Simulation summary

Formula	Symmetry	Case	Method	Remark	Result
In-Zn-O in the amorphous phase (In:Zn at. ratio 1:2)	-	Zn atom (bonded to 4 O; 2.46 Å from the defect) at an O vacancy holding one H (charge +1; as H on metal; the missing O was bonded to 4 Zn; nearest metals Zn at 1.9 Å, Zn at 1.9 Å, Zn at 2.0 Å, Zn at 2.5 Å and Zn at 3.5 Å)	r2SCAN	not checked against measurements; a learned potential made the glass; without the cell's charged background, about 0.2 eV higher per unit of positive charge; with the core hole its sign may differ	initial-state zinc 1s core-electron binding energy minus its mean value in the film without defects 0.08 eV; Zn 1s binding energy shift in the initial-state approximation, relative to the same atom without the defect 0.20 eV
adsorbed CH on CoAl(110) (mixed Al/Co termination, CO precoverage 4.4 nm⁻²)	-	slab area 0.91 × 10⁻¹⁴ cm² per cell	rev-vdW-DF2	-	Bader charge on the adsorbate (net) -0.87 e; work function change upon adsorption, ΔΦ -0.15 eV; maximum harmonic vibrational wavenumber of the adsorbate 2982 cm-1
amorphous Ga-Zn oxide (Ga:Zn = 2:1)	-	Zn atom (bonded to 4 O; 3.85 Å from the defect) at an O vacancy holding two H (charge +2; as one H on metal and a hydroxyl; the missing O was bonded to 2 Ga and 2 Zn; nearest metals Ga at 1.9 Å, Zn at 1.9 Å, Ga at 2.4 Å, Zn at 2.5 Å and Zn at 3.3 Å)	LAK on r2SCAN geometries	such values missed their lab check; a learned potential made the glass	⁶⁷Zn quadrupolar coupling constant C_Q 26.3 MHz
amorphous mixed oxide of indium, gallium and zinc in the atomic proportions 1:4:1	-	O atom (bonded to 1 In and 2 Ga; 3.18 Å from the defect) at an O vacancy (charge +2; the missing O was bonded to 3 In and 1 Ga; nearest metals In at 2.4 Å, In at 2.5 Å, In at 2.5 Å, Ga at 2.5 Å and Ga at 3.2 Å)	r2SCAN	not checked against measurements; a learned potential made the glass; includes a lasting rearrangement of the glass; without the cell's charged background, about 0.2 eV higher per unit of positive charge; with the core hole its sign may differ	initial-state oxygen 1s core-electron binding energy minus its mean value in the film without defects -0.06 eV; O 1s binding energy shift in the initial-state approximation, relative to the same atom without the defect 0.17 eV
an O vacancy near the interface of SiO2 on relaxed Si0.25Ge0.75(001)	-	0.1 Å into the Si0.25Ge0.75 from interface 1, total charge 0, reaction: Si-Si + HF → Si-F + H-Si	HISS	one path at one site in one model; an end point may not be fully relaxed; not checked against measurements	forward activation energy 2.03 eV; Ea,rev 2.04 eV; total-energy change from initial to final state -0.01 eV
amorphous Ga2O3	-	Ga atom (bonded to 4 O; to 5 O without the defect; 3.47 Å from the defect) at an O vacancy (charge +2; the missing O was bonded to 3 Ga; nearest metals Ga at 1.9 Å, Ga at 1.9 Å, Ga at 2.0 Å, Ga at 3.1 Å and Ga at 3.2 Å)	r2SCAN	such values missed their lab check; a learned potential made the glass	C_Q (e²qQ/h) of ⁷¹Ga 26.6 MHz; η (EFG) 0.09
orthorhombic HfO2	Pca21, #29	substitutional C impurity at the O site, O sublattice position coordinated by 3 Hf atoms, mean separation 2.10 Å, total spin magnetization 1 μB (charge state +1), 0 μB (charge state 0), metastable state of the +1 defect	HISS	this method missed its lab check	trap level Et − Ev (+/0) 3.72 eV; trap depth Ec − Et (+/0) 3.25 eV
one Ca atom on suspended single-layer 1H-MoSe2 with two adjacent Se2 double vacancies, each an empty column	-	adsorption configuration, supercell of 77 atoms excluding the adatom	HSE06+rVV10 on r2SCAN+rVV10 geometries	-	absolute HOMO level on the vacuum scale, atom side -5.13 eV; LUMO energy relative to the vacuum level on the atom's side -4.14 eV